DFT results

Formula & Space group & System & Theory & Remark & Result \\
\hline
tetragonal Pt6TiMg & P4/mmm, tetragonal & neutral Pt-on-Mg antisite defect (Pt_Mg), 32 atoms/cell & hybrid DFT (HSE06) & - & density of states within about 0.4 eV of the Fermi energy 0.583 states/eV per atom \\
tetragonal KHBr2 & I4/mcm, tetragonal & Cl dopant on a Br site (Cl_Br), sublattice concentration 1/16 & optB86b-vdW & doubtful: it includes the strain energy of another functional's geometry & ΔE_sub -0.31 eV \\
hexagonal gallium telluride & - & P dopant on a Te site (P_Te), sublattice concentration 1/16 & MACE-MPA-0 (machine-learned potential) & doubtful: it includes the strain energy of another functional's geometry & ΔE_sub 0.63 eV \\
orthorhombic ordered Cd0.8Hg0.2Se0.2Te0.8 & Imm2, orthorhombic & (1 0 0) face, film thickness 4.5 Å & DFT (r2SCAN) & - & conduction band minimum below the vacuum level 3.48 eV \\
Hf3Co2Zn3 & P31m & neutral Zn vacancy, 24-atom cell, from the pure elements & DFT (PBEsol) & - & energy of formation 1.83 eV \\
monoclinic Ge3Se2Te & P21/m, monoclinic & (0 1 0) face, film thickness 4.0 Å & DFT-LDA & - & ionization potential 5.19 eV \\
YCuP & P63/mmc & neutral Cu-on-P antisite, 24-atom cell, from the pure elements & MACE-MPA-0 (machine-learned potential) & - & energy of formation 2.61 eV \\
triclinic Ca4GeTe3S2 & P1, triclinic & - & TPSS & - & formation enthalpy -1.53 eV/atom \\
cubic indium phosphide & F-43m, cubic & Ta dopant on an In site (Ta_In), sublattice concentration 1/16 & DFT (PBEsol) & - & ΔE_sub 1.60 eV \\
GeP & P-3m1 & sheet, 4 layers & TASK & - & E_vac − EF 4.31 eV \\
monoclinic Ni2Co3O8 & C2/m, monoclinic & - & DFT (PBEsol) & - & bulk modulus B 172 GPa \\
CuTiGe & Pnma & (010) surface, 9.5 Å film & DFT-LDA & doubtful: it includes the strain energy of another functional's geometry & surface energy 2.16 J/m2 \\